Computed values

A surface O atom (bonded to H and Si, and to Hf of the adsorbate; level with the adsorbate-free surface's top heavy atom) beside the adsorbed product of the step Hf-O-H* + SiCl4 → Hf-O-SiCl3* + HCl (earlier: HfCl4 binds at O-H and loses Cl as HCl, then H2O replaces the grafted group's Cl with OH, releasing HCl (three times)) on hydroxylated α-cristobalite SiO₂(101) (single silanols, 4.9 OH/nm²) (coverage 0.61 per nm²) was studied in r²SCAN+rVV10 (remark: the product may have lower forms), where its O–H bond length equals 0.97 Å, its O–Si bond length equals 1.67 Å and its d(O–Hf_ads) equals 2.35 Å.
Within r²SCAN+rVV10, a surface O atom (bonded to H and Al, and to B of the adsorbate; 0.5 Å below the adsorbate-free surface's top heavy atom) beside reacted B2H6 (rearranged) on a-Al₂O₃ functionalized with OH at 7.2 groups/nm² (coverage 0.90 per nm²) (remark: one small patch, and a learned potential made the glass; the surface is metastable, as it has a lower form; other products may be lower) is found to have an O–H bond length of 0.96 Å, an O–Al bond length of 1.93 Å and a d(O–B_ads) of 1.48 Å.